Computed values

rev-vdW-DF2 gives an adlayer of SiH on Ru/Si-terminated CsCl-type RuSi(110) (0.97 nm² cell) (remark: not checked against measurements; the surface itself rearranges) an E_form per adsorbate (mean, 6.2 nm⁻², reference states SiH4(g), H2(g)) of -0.69 eV, an E_form per adsorbate (mean, 10.3 nm⁻², reference states SiH4(g), H2(g)) of -0.53 eV, an E_form per adsorbate (mean, 12.3 nm⁻², reference states SiH4(g), H2(g)) of -0.38 eV, an E_form per adsorbate (mean, 14.4 nm⁻², reference states SiH4(g), H2(g)) of -0.29 eV and an E_form per adsorbate (mean, 16.5 nm⁻², reference states SiH4(g), H2(g)) of -0.12 eV.

RPBE//rev-vdW-DF2 gives an adlayer of atomic Ni on Ni-terminated δ-Ni2Si(100) (axes b < a < c) (periodic surface cell of 1.05 square nanometres) (remark: not checked against measurements; lies above a mixture of thinner and denser layers in rev-vdW-DF2; the program warned about an electronic state) an average formation energy per adsorbate at a coverage of 15.3 nm⁻², relative to bulk Ni of 0.22 eV.

RPBE//rev-vdW-DF2 gives surface-bound C2H5 on the (10-11) facet of ruthenium (periodic surface cell of 0.93 square nanometres) (remark: at best metastable in rev-vdW-DF2; a forced packing, past saturation) an E_form per adsorbate (mean, 10.8 nm⁻², reference states CH4(g), H2(g)) of 3.33 eV.

r²SCAN+rVV10//rev-vdW-DF2 predicts that an adsorption layer of NH on the (021) facet of TiSi2 (C49 phase, silicon termination, cell edges a < c < b) (periodic surface cell of 1.36 square nanometres) (remark: not checked against measurements; the surface itself rearranges; lies above a mixture of thinner and denser layers in rev-vdW-DF2) has an E_form per adsorbate (mean, 9.6 nm⁻², reference states NH3(g), H2(g)) of -0.56 eV and an E_form per adsorbate (mean, 11.1 nm⁻², reference states NH3(g), H2(g)) of -0.52 eV.

RPBE//rev-vdW-DF2 gives an adsorbate layer of SiCl on Mo5Si3(110) with Si termination (periodic surface cell of 1.01 square nanometres) (remark: not checked against measurements) an integral formation energy per adsorbate at 1.0 nm⁻² coverage, vs. SiH4(g), HCl(g) and H2(g) of -0.98 eV, an integral formation energy per adsorbate at 2.0 nm⁻² coverage, vs. SiH4(g), HCl(g) and H2(g) of -0.94 eV, an integral formation energy per adsorbate at 3.0 nm⁻² coverage, vs. SiH4(g), HCl(g) and H2(g) of -0.92 eV, an integral formation energy per adsorbate at 4.0 nm⁻² coverage, vs. SiH4(g), HCl(g) and H2(g) of -0.89 eV, an integral formation energy per adsorbate at 6.0 nm⁻² coverage, vs. SiH4(g), HCl(g) and H2(g) of -0.89 eV and an integral formation energy per adsorbate at 7.0 nm⁻² coverage, vs. SiH4(g), HCl(g) and H2(g) of -0.75 eV.

r²SCAN+rVV10//rev-vdW-DF2 predicts that an adlayer of atomic Cl on Al-terminated Al3Ta(110) (1.4 nm² cell) (remark: not checked against measurements) has an average formation energy per adsorbed species at 0.7 per square nanometre, relative to Cl2 in the gas phase of -2.61 eV, an average formation energy per adsorbed species at 2.9 per square nanometre, relative to Cl2 in the gas phase of -2.52 eV and an average formation energy per adsorbed species at 4.3 per square nanometre, relative to Cl2 in the gas phase of -2.48 eV.

optB88-vdW//rev-vdW-DF2 gives a layer of adsorbed (CH3)3CN on Si-terminated hexagonal MoSi2(10-11) (periodic surface cell of 1.07 square nanometres) (remark: not checked against measurements; the surface itself rearranges; a forced packing, past saturation) an integral formation energy per adsorbate at 4.7 nm⁻² coverage, vs. CH4(g), NH3(g) and H2(g) of 2.68 eV.

optB88-vdW//rev-vdW-DF2 predicts that an adlayer of CH on Mo(111) (1.2 nm² cell) (remark: at best metastable in rev-vdW-DF2; lies above a mixture of thinner and denser layers in rev-vdW-DF2) has an E_form per adsorbate (mean, 6.7 nm⁻², reference states CH4(g), H2(g)) of 0.60 eV.

RPBE//rev-vdW-DF2 gives a layer of adsorbed C5H5 on a Pt(111) slab (periodic surface cell of 1.69 square nanometres) (remark: not checked against measurements; lies above a mixture of thinner and denser layers in rev-vdW-DF2) an E_form per adsorbate (mean, 3.5 nm⁻², reference states CH4(g), H2(g)) of 7.17 eV.

rev-vdW-DF2 gives surface-bound CHC on the (111) facet of iridium (periodic surface cell of 1.03 square nanometres) (remark: the surface itself rearranges; at best metastable in rev-vdW-DF2; a forced packing, past saturation) an E_form per adsorbate (mean, 9.7 nm⁻², reference states CH4(g), H2(g)) of 3.68 eV.

RPBE//rev-vdW-DF2 gives an adlayer of atomic N on N-terminated ε-TaN(10-11) (1.12 nm² cell) (remark: not checked against measurements; the surface itself rearranges) an average formation energy per adsorbed species at 7.1 per square nanometre, relative to N2 in the gas phase of -0.10 eV and an average formation energy per adsorbed species at 10.7 per square nanometre, relative to N2 in the gas phase of 0.58 eV.

rev-vdW-DF2 predicts that an adlayer of SiH on Ni/Si-terminated NiSi(111) (1.16 nm² cell) (remark: not checked against measurements; the surface itself rearranges) has an E_form per adsorbate (mean, 11.2 nm⁻², reference states SiH4(g), H2(g)) of -0.39 eV.